Simulation summary

HSE06 predicts that the PdScF₆ (101̄) surface in P1̄ (top layer F, then 2 F, from the bulk band edges) has an electron affinity of 6.44 eV.
r2SCAN gives the BiScO₄ (010) surface in P2/c (top layer 2 O, then Bi, from the bulk band edges) an electron affinity of 5.93 eV.
HSE06 gives the Ca₂ZnAsN (100) surface in P2₁/m (top layer CaN, then Ca, from the bulk band edges) an electron affinity of 1.19 eV.
HSE06 predicts that the CaBiS₂F (100) surface in P4/nmm (top layer CaBiS₂F, then CaBiS₂F, from the bulk band edges) has an electron affinity of 3.88 eV.
r2SCAN gives the (001) surface of FeMo2S4 in C2/c (ending in half a plane of Fe over S, from the bulk band edges) an electron affinity of 3.52 eV.
HSE06 predicts that the Ba₃In₂O₅F₂ (001) surface in I4/mmm (top layer F, then Ba, from the bulk band edges) has an electron affinity of 0.74 eV.
HSE06 predicts that the (001) surface of CaGa2O4 in P21/c (ending in 2 O over O, O, CaGa, CaGa, Ga, Ga, O, O, 2 O, 2 O, O, O, Ga, Ga, CaGa and Ga, from the bulk band edges) has an electron affinity of 3.09 eV.
HSE06 predicts that the Al₂WO₆ (110) surface in P4₂/mnm (top layer O (out of 3 O), then 2 O (out of 3 O) and Al₄W₂O₆, from the bulk band edges) has an electron affinity of 5.73 eV.
r2SCAN+rVV10 predicts that the C₆H₆O₄ (101̄) surface in P2₁/m (top layer O (out of CO₂), then O, H, CO (out of CO₂) and C₂H, from the bulk band edges) has an electron affinity of 3.30 eV.
r2SCAN gives the Fe₂Se₃S (100) surface in Pm (top layer Se, then Fe, from the bulk band edges) an electron affinity of 4.64 eV.
r2SCAN+rVV10 gives the CaMg₂Sb₂ (101̄2) surface in P3̄m1 (top layer Sb, then Mg, from the bulk band edges) an electron affinity of 3.32 eV.
r2SCAN gives the (001) surface of Ta3N5 in Cmcm (ending in half a plane of TaN over N, from the bulk band edges) an electron affinity of 3.86 eV.
HSE06 predicts that the Ba₁₂FeSi₃S₂₀ (010) surface in Pm (top layer 2 Ba, then 2 S, from the bulk band edges) has an electron affinity of 2.76 eV.
HSE06 predicts that the hexagonal perovskite rubidium nickel trichloride (112̄0) surface (top layer Cl, then RbNiCl, from the bulk band edges) has an electron affinity of 3.36 eV.
HSE06 gives the spinel magnesium scandium selenide (111) surface (top layer a half-occupied layer of Sc, then Mg, from the bulk band edges) an electron affinity of 3.67 eV.
r2SCAN predicts that the Ba₄Ta₂O₉ (101̄0) surface in P6₃/m (top layer 2 Ba (out of Ba₂Ta₂), then 2 O, O, O, 2 Ta (out of Ba₂Ta₂) and 2 O, from the bulk band edges) has an electron affinity of -0.49 eV.
HSE06 predicts that the InGeS₃ (21̄1̄5) surface in P3̄1m (top layer Ge₀.₅S₁.₅ (out of InGeS₃), then InGe₀.₅S₁.₅ (out of InGeS₃) and InGeS₃, from the bulk band edges) has an electron affinity of 4.65 eV.
HSE06 predicts that the stannite copper cadmium germanium selenide (110) surface in I4̄2m (top layer CdGeSe₂, then Se, from the bulk band edges) has an electron affinity of 4.76 eV.
r2SCAN gives the Sm₂SCl₄ (100) surface in C2/c (top layer Cl, then Sm, from the bulk band edges) (remark: 4f levels left out) an electron affinity of 3.91 eV.
HSE06 gives the (001) surface of La2NiRuO6 in P21/c (ending in 2 O over NiRu, from the bulk band edges) an electron affinity of 3.70 eV.
r2SCAN+rVV10 predicts that the CaSn₂F₆ (001) surface in P1̄ (top layer F, then Sn, from the bulk band edges) has an electron affinity of 2.16 eV.
r2SCAN+rVV10 gives the CdZnSe₂ (010) surface in Pmn2₁ (top layer CdSe, then CdSe, from the bulk band edges) an electron affinity of 4.52 eV.
HSE06 gives the Ag₂InGaTe₂Se₂ (111̄) surface in C2 (top layer Te, then In, from the bulk band edges) an electron affinity of 4.55 eV.
HSE06 predicts that the (100) surface of CaLaFe2O6 in Pmn21 (ending in CaLaO2 over 2 O, from the bulk band edges) has an electron affinity of 3.28 eV.
HSE06 predicts that the MgInBr₃ (101) surface in Pnma (top layer Br, then In, from the bulk band edges) has an electron affinity of 3.89 eV.
r2SCAN predicts that the CoSc₇Cl₁₂ (112̄0) surface in R3̄ (top layer Cl, then Cl, from the bulk band edges) has an electron affinity of 3.96 eV.
HSE06 predicts that the (021) surface of LaBiO4 in C2/c (ending in half a plane of O over O, half a plane of O and O, from the bulk band edges) has an electron affinity of 4.79 eV.
r2SCAN gives the Mg₂RuH₆ (111) surface in Fm3̄m (top layer MgH₃, then Ru, from the bulk band edges) an electron affinity of 2.20 eV.
HSE06 predicts that the Sr₈PtSi₂O₁₄ (100) surface in C2 (top layer O, then O and Sr, from the bulk band edges) has an electron affinity of 1.00 eV.
HSE06 gives the Ba₃V₂O₇ (112) surface in I4/mmm (top layer BaO, then 2 O, from the bulk band edges) an electron affinity of 2.52 eV.
HSE06 gives the (001) surface of β-TeO2 in Pbca (ending in O over Te, from the bulk band edges) an electron affinity of 3.11 eV.
HSE06 predicts that the MnGa₂F₆ (010) surface in C2/c (top layer 2 F, then 2 F and 2 Ga, from the bulk band edges) has an electron affinity of 2.57 eV.